Simulation summary

| formula | space group | method | remark | result |
|---|---|---|---|---|
| YScAl2O6 | R-3, no. 148 | SevenNet-l3i5 (machine-learned potential) | - | cell volume per atom 12.0 A^3/atom |
| CsSrTlCl6 | P312, no. 149 | PBEsol | without LO-TO splitting | highest Γ-point phonon frequency 236 cm⁻¹ |
| V4GaGeC2 | P-6m2, no. 187 | PBEsol | - | density of electronic states g(E) within roughly 0.2 eV on either side of the Fermi level 0.539 states/eV per atom; Voigt–Reuss–Hill shear modulus 127.2 GPa; VRH-averaged elastic modulus E 313.8 GPa; C11 340.6 GPa; C12 97.88 GPa; C13 142.0 GPa |
| LaAgZnAl2 | I-4m2, no. 119 | PET-MAD-S 1.6 (machine-learned potential) | - | cell volume per atom 20.5 A^3/atom |
| Pb3SnSTe3 | R3m | PET-OMAD-S (machine-learned potential) | - | cell volume per atom 30.8 A^3/atom |
| InScCu4 | F-43m, no. 216 | PBEsol | - | density of electronic states g(E) within roughly 0.2 eV on either side of the Fermi level 0.111 states/eV per atom |
| ordered In0.5Al1.5NP | P3m1, no. 156 | PBEsol | - | E_f -0.42 eV atom⁻¹ |
| Ag2GeS2Te | Cmc2_1, no. 36 | PBEsol | - | cell volume per atom 24.3 A^3/atom |
| Hf2RhNi | P4/mmm, no. 123 | HISS | - | lowest optical phonon frequency at Γ (imaginary shown as negative) 71.84 cm⁻¹ |
| FeCo2Pd | P4mm, no. 99 | r2SCAN | doubtful: it relaxed to a cell whose proportions differ from the given one's by over 8% | magnetic moment per atom 1.81 μ_B/atom |
| FeInF6 | R-3, no. 148 | r2SCAN | not the ground state | lowest optical phonon frequency at Γ (imaginary shown as negative) 121.9 cm⁻¹ |
| La2Ni | I4/mcm, no. 140 | r2SCAN+rVV10 | - | cell volume per atom 26.4 A^3/atom |